crystal  symmetry  case  functional  remark  result
PdPt2NiSiGe  P3m1  4 + 4 superlattice  r2SCAN  -  density of states within about 0.4 eV of the Fermi level 0.320 states/eV per atom
Hf2CuPd  P4mm  1 + 1 superlattice  PBEsol  -  density of states within about 0.4 eV of the Fermi level 0.530 states/eV per atom; highest zone-centre vibration of the computed cell 174.6 cm⁻¹
CaTiSb2  R-3m  -  r2SCAN-L  -  density of states within about 0.4 eV of the Fermi level 0.456 states/eV per atom
AgCu2I2Br2  Cmm2  1 + 1 superlattice  PBEsol  doubtful: the average over energy may be far from the value at the Fermi level itself, and can even change the other way  density of states within about 0.4 eV of the Fermi level 0.737 states/eV per atom
MgCdSc4O2  R-3m  1 + 1 superlattice  AM05  -  density of states within about 0.4 eV of the Fermi level 0.624 states/eV per atom
Hf4Co2NiPt  Pm  1 + 1 superlattice  r2SCAN  -  density of states within about 0.4 eV of the Fermi level 0.699 states/eV per atom
LaPdGa2Si  Imm2  -  SCAN  -  density of states within about 0.4 eV of the Fermi level 0.255 states/eV per atom
Li2LaYCu4P4  P-3m1  1 + 1 superlattice  PBEsol  -  density of states within about 0.4 eV of the Fermi level 0.103 states/eV per atom